Calculated properties

Task: estimate the r2SCAN+rVV10 result for PuSrBr₄ [R3̄m].
Answer: me* (∥ ab) 0.47 m_e and electron effective mass along c 0.63 m_e